First-principles data

crystal, case, theory, remark, result
wurtzite zinc oxide, "Re_Zn, net spin 2 μB at charge +3 and 3 μB at charge +2", HISS, "from an extrapolated curve; such barriers missed their lab check, and real ones can be far lower", "electron capture barrier E_b (classical, CCD, initial charge state q = +3) 0.03 eV; ΔE_b for e⁻ capture (Marcus), initial charge state +3 0.03 eV; hole capture barrier from Marcus theory (initial charge state +2) 0.15 eV"
gas-phase reaction Zr(SiH3)4 → Zr(SiH3)3 + SiH3, -, a collision-limit estimate on r2SCAN-D4//PBE0-D3(BJ), not checked against measurements, log₁₀ of the upper-bound high-pressure-limit rate coefficient in s⁻¹ at 300 °C -1.5; log₁₀ of the upper-bound high-pressure-limit rate coefficient in s⁻¹ at 400 °C 1.4
WO3 in non-crystalline form, "reaction W-O + H2O → W-OH + H-O of one molecule with one W-O bond, at one 1.69 Å bond picked as typical, with the attacked W bonded to 5 O, and the leaving O to 1 W", transition-state theory on r2SCAN+rVV10, "not checked against measurements; a learned potential made the glass; its cells are open ones, with large voids; may be several orders of magnitude too high; the search is unsure in glasses with a metal; the attacked bond doesn't fully break; no tunnelling or back reaction", "log10(k/s⁻¹) at 25 °C, with the molecule already next to the bond -2.2; log₁₀ of the pseudo-first-order rate constant per bond in s⁻¹, in equilibrium with gas at 1 bar and 25 °C -2.2"
"TaCl5 adsorbate on a fluorinated m-ZrO2(-111) slab, 18.0 F atoms/nm²", "coverage 0.75 per nm², intact", r2SCAN+rVV10, "not checked against measurements; the surface is metastable, as it has a lower form; a bond of the surface opens", "adsorption energy, defined as E(adsorbate/surface) − E(surface) − E(free adsorbate) -1.01 eV"
M-phase (P21/c) ZrO2 (-111) film with 6 layers of metal ions and vacuum on both sides, "bare, doped with 1 Ta for Zr and 1 N for O per 44 Å² cell, dopants in the middle layers", r2SCAN+rVV10, not checked against measurements, ΔE_sol for host + monoclinic TaON → doped host + monoclinic ZrO2 0.514 eV per Ta; size of the change in the vacuum-level discontinuity caused by doping 0.12 eV
B-O bond cleavage in B(OH)2-OSi(OH)3 (a borosilicate glass cluster model) by F⁻ in aqueous solution, "6 further explicit waters, etchant at 1 mol/L, associative path", ωB97M-V/SMD//B3LYP-D4, this method missed its lab check, ΔG‡ component at 25 °C from the electronic energy in vacuum 49.4 kJ/mol; continuum solvation contribution to the Gibbs energy of activation at 25 °C 15.1 kJ/mol; zero-point energy contribution to the Gibbs free energy of activation at 25 °C -6.1 kJ/mol; thermal enthalpy term ΔH‡_therm of the Gibbs energy of activation at 25 °C 0.8 kJ/mol; entropy term (-TΔS) of the free energy barrier at 25 °C -2.7 kJ/mol
SiHMe3 adsorbed on bare hexagonal La2O3(0001), "coverage 0.83 per nm², intact", HSE06-D3//r2SCAN+rVV10, "not checked against measurements; at best metastable, as a reacted form is lower in r2SCAN+rVV10", "adsorption energy, defined as E(adsorbate/surface) − E(surface) − E(free adsorbate) -0.69 eV"
amorphous In-Ga-Zn oxide (In:Ga:Zn = 1:4:1), "O atom (bonded to 3 Ga; 2.63 Å from the defect) at an O vacancy (charge 0; the missing O was bonded to 3 Ga; nearest metals Ga at 1.4 Å, Ga at 1.7 Å, Ga at 2.0 Å, Ga at 3.3 Å and Ga at 3.7 Å)", HSE06 on r2SCAN geometries, such values missed their lab check; a learned potential made the glass; includes a lasting rearrangement of the glass, ¹⁷O QCC (C_Q) 5.02 MHz
"a rearranged form of bare C54-TiSi2(001), after adsorbing 15.3 O per nm²", 1.57 nm² cell, r2SCAN+rVV10, "a rebuilt layer, which a real surface needn't reach", mean Bader charge of added O bonded to 1 Si and 1 Ti -1.45 e; mean O-Ti bond length for added O bonded to 1 Si and 1 Ti 1.850 Å; O–Si bond length averaged over added O with 1 Si and 1 Ti neighbours 1.605 Å
selenium-doped P6₃mc InN with 2.78% substitution on the nitrogen sublattice (8.9×10²⁰ dopant atoms/cm³), "periodic array of neutral dopants, at the undoped r2SCAN lattice, no spin-orbit coupling", DFT-r2SCAN, the same calculation in HSE06 missed its lab check, "optical band gap widening of the undoped host with the same number of electrons in the rigid-band model 1.741 eV; rigid-band conductivity effective mass of the pure host at the same free-electron density 0.426 m0; unscreened ħω_p (undoped host, rigid bands, same electron concentration) 1.70 eV"
CH3 adsorbed on Co/Si-terminated CoSi(100) precovered with 4.3 PF3 per nm², 1.17 nm² cell, r2SCAN+rVV10//rev-vdW-DF2, the same calculation in rev-vdW-DF2 missed its lab check on clean surfaces; the slab's lower magnetic state isn't used, energy of adsorption (negative = exothermic) -2.35 eV; change in adsorption energy relative to the clean surface (positive = weaker binding) -0.08 eV
δ-ZnCl2(100), "reaction Zn* + 2 Cl* + 2 H2O(g) → Zn vacancy + Zn(OH)2(g) + 2 HCl(g) at a top Zn atom (originally bonded to 4 Cl), 1.82 nm² cell", r2SCAN+rVV10, this method missed its lab check on which materials etch, "overall reaction energy, normalized per atom removed 4.52 eV"